Simulation summary

Calculations on SnCd2SSe2 [P3m1] with DFT-r2SCAN yield a ρ of 6.295 g/cm³, a mean nearest-neighbour (NN) spacing of 2.825 Å, a length of lattice vector a of 4.057 Å, a lattice constant c of 9.875 Å and a ⟨d⟩ from the Sn site to its 6 NNs of 2.933 Å.

Calculations on AuCuV₆ [Pm3̄, no. 200] with LDA+SOC (remark: doubtful) yield a magnetization M of 0.0 μB/atom.

With MS2, we obtain for InSb2 [P-3m1] a formation energy of 0.0 eV/atom.

Calculations on RuW2N3 [Cm] with SevenNet-0 (machine-learned potential) (remark: without LO-TO splitting) yield a top zone-centre optical mode of 561 cm^-1.